TiTaNbPd (space group F-43m); r²SCAN; number of 3d electrons per titanium atom in filled states: 2.8; Ti 3d-band center vs. EF (occupied states): -1.65 eV; number of 5d electrons per tantalum atom in filled states: 3.9; Ta 5d-band center vs. EF (occupied states): -2.22 eV; number of 4d electrons per niobium atom in filled states: 4.7; Nb 4d-band center vs. EF (occupied states): -1.59 eV
CaAgRhF₆ (space group #102); r²SCAN; number of 4d electrons per silver atom in filled states: 9.9; band center ε_4d − E_VBM of occupied Ag states: -1.11 eV; number of 4d electrons per rhodium atom in filled states: 7.0; band center ε_4d − E_VBM of occupied Rh states: -2.05 eV; number of 2p electrons per fluorine atom in filled states: 5.7; band center ε_2p − E_VBM of occupied F states: -4.67 eV
VFe₁₄Co (space group #65); r²SCAN; number of 3d electrons per vanadium atom in filled states: 3.9; V 3d-band center vs. EF (occupied states): -2.58 eV; number of 3d electrons per iron atom in filled states: 6.8; Fe 3d-band center vs. EF (occupied states): -2.39 eV; number of 3d electrons per cobalt atom in filled states: 7.8; Co 3d-band center vs. EF (occupied states): -2.59 eV
KCuSbI₆ (space group #5); r2SCAN+U+rVV10; number of 3p electrons per potassium atom in filled states: 6.0; K 3p-band center vs. EF (occupied states): -13.95 eV; number of 3d electrons per copper atom in filled states: 9.8; Cu 3d-band center vs. EF (occupied states): -2.43 eV; number of 5s electrons per antimony atom in filled states: 1.8; Sb 5s-band center vs. EF (occupied states): -9.11 eV
YAu₇Ga₅ (space group #44); r²SCAN; number of 4p electrons per gallium atom in filled states: 2.4; Ga 4p-band center vs. EF (occupied states): -4.61 eV
Ba3Sr2Ca2In4 (space group P-3m1); r²SCAN; number of 5p electrons per barium atom in filled states: 6.0; Ba 5p-band center vs. EF (occupied states): -14.23 eV; number of 5s electrons per indium atom in filled states: 1.7; In 5s-band center vs. EF (occupied states): -5.07 eV; number of 5p electrons per indium atom in filled states: 3.3; In 5p-band center vs. EF (occupied states): -0.94 eV
Rb₂YbMgSb₂ (space group #115); r2SCAN+rVV10; number of 4p electrons per rubidium atom in filled states: 6.0; band center ε_4p − E_VBM of occupied Rb states: -13.16 eV; number of 5d electrons per ytterbium atom in filled states: 1.9; number of 4f electrons per ytterbium atom in filled states: 13.9; band center ε_4f − E_VBM of occupied Yb states: -0.06 eV; number of 5s electrons per antimony atom in filled states: 1.6
Na₃NiH₅ (space group #63); r²SCAN; number of 3d electrons per nickel atom in filled states: 8.9; band center ε_3d − E_VBM of occupied Ni states: -2.19 eV; number of 1s electrons per hydrogen atom in filled states: 1.4; band center ε_1s − E_VBM of occupied H states: -4.32 eV
TlSr₂MnO₅ (space group #123); r2SCAN+U; number of 2p electrons per oxygen atom in filled states: 5.1; band center ε_2p − E_VBM of occupied O states: -2.32 eV
LiAc₂MoO₆ (space group #14); r2SCAN+U; number of 6d electrons per actinium atom in filled states: 1.0; band center ε_6d − E_VBM of occupied Ac states: -4.21 eV; number of 5f electrons per actinium atom in filled states: 0.4; band center ε_5f − E_VBM of occupied Ac states: -3.64 eV; number of 4d electrons per molybdenum atom in filled states: 3.4; band center ε_4d − E_VBM of occupied Mo states: -5.04 eV
BaCoAl4 (space group Pmma); r²SCAN; number of 5p electrons per barium atom in filled states: 5.9; Ba 5p-band center vs. EF (occupied states): -13.56 eV; number of 3d electrons per cobalt atom in filled states: 8.1; Co 3d-band center vs. EF (occupied states): -1.62 eV; number of 3p electrons per aluminum atom in filled states: 2.3; Al 3p-band center vs. EF (occupied states): -3.06 eV
C₁₀H₁₄CoN₈O₂ (space group #2); r2SCAN+rVV10; number of 2p electrons per nitrogen atom in filled states: 3.3; band center ε_2p − E_VBM of occupied N states: -4.51 eV; number of 1s electrons per hydrogen atom in filled states: 0.7; band center ε_1s − E_VBM of occupied H states: -6.18 eV
La₃Pt₂Zn₄ (space group #12); r²SCAN; number of 5d electrons per lanthanum atom in filled states: 2.5; La 5d-band center vs. EF (occupied states): -2.39 eV; number of 4f electrons per lanthanum atom in filled states: 0.2; La 4f-band center vs. EF (occupied states): -1.80 eV; number of 5d electrons per platinum atom in filled states: 9.1; Pt 5d-band center vs. EF (occupied states): -3.32 eV
NiCr3(OH)6Cl2 (space group R-3m); r2SCAN+U; number of 1s electrons per hydrogen atom in filled states: 0.3; band center ε_1s − E_VBM of occupied H states: -8.08 eV; number of 3p electrons per chlorine atom in filled states: 5.6; band center ε_3p − E_VBM of occupied Cl states: -3.73 eV
PbCo(SeO₃)₂ (space group #33); r2SCAN+U; number of 6s electrons per lead atom in filled states: 1.9; band center ε_6s − E_VBM of occupied Pb states: -5.88 eV; number of 6p electrons per lead atom in filled states: 0.9; band center ε_6p − E_VBM of occupied Pb states: -3.65 eV; number of 3d electrons per cobalt atom in filled states: 7.2; band center ε_3d − E_VBM of occupied Co states: -2.40 eV
TlZr₂TaO₈ (space group #65); r²SCAN; number of 5d electrons per tantalum atom in filled states: 2.3; band center ε_5d − E_VBM of occupied Ta states: -3.76 eV; number of 2p electrons per oxygen atom in filled states: 4.9; band center ε_2p − E_VBM of occupied O states: -2.32 eV